DFT results

r2SCAN+D4 predicts that Cs2Al2Se3S in Pm (remark: doubtful: it includes the strain energy of another functional's geometry) has a mixing enthalpy with respect to Ama2 CsAlS2 and Ama2 CsAlSe2 of -3.458 meV/atom.